Simulation summary

Q: What does r²SCAN give for LiLu₂RuO₆ (P2₁/c, #14)?
A: The formation energy is -2.70 eV per atom.

Q: What does r2SCAN+D3(BJ)-ATM give for ZrPd₂ (I4/mmm, #139)?
A: The formation energy is -0.79 eV per atom.

Task: estimate the SOGGA result for Cs₂K₂ZnSb₂ (R3̄m, #166).
Answer: formation energy -0.35 eV per atom

Q: What does SevenNet-l3i5 (machine-learned potential) give for RhPt₂Ge₂ (P3̄m1, #164)?
A: The formation energy is -0.37 eV per atom.

Q: What does SCAN+rVV10 give for ZrSiC2 (P3m1)?
A: The formation energy is -0.11 eV per atom.

Task: estimate the WC result for K₂Li₄AsSb (Pmm2, #25).
Answer: formation energy -0.62 eV per atom

Task: estimate the HSE result for alpha-ThSi2-type LaGe₂ (I4₁/amd, #141).
Answer: formation energy -0.74 eV per atom

Task: estimate the r²SCAN result for Mn₃Ga₂Al (Cmmm, #65).
Answer: formation energy -0.25 eV per atom

Task: estimate the PBEsol+D3(BJ)-ATM+SOC result for KAgPo (P4/nmm, #129).
Answer: formation energy -0.39 eV per atom

Task: estimate the WC result for CsMgP (P4/nmm, #129) (remark: doubtful: it includes the strain energy of another functional's geometry).
Answer: formation energy -0.67 eV per atom

Task: estimate the HSE result for La₄YLiS₈ (I4̄, #82).
Answer: formation energy -2.28 eV per atom

Task: estimate the LDA result for GaAlSb2 (P-4m2).
Answer: formation energy -0.14 eV per atom

Q: What does r²SCAN give for VNi₂ (Cmcm, #63)?
A: The formation energy is -0.22 eV per atom.

Q: What does LDA give for Hf₄Se₄TeS₃ (P3m1, #156) (remark: doubtful: it includes the strain energy of another functional's geometry)?
A: The formation energy is -1.38 eV per atom.

Task: estimate the vdW-DF3-opt2 result for Sn₂ZrS₄Te₂ (P3m1, #156).
Answer: formation energy -0.68 eV per atom

Q: What does GGA-PBEsol give for YLuO₃ (R32, #155)?
A: The formation energy is -3.59 eV per atom.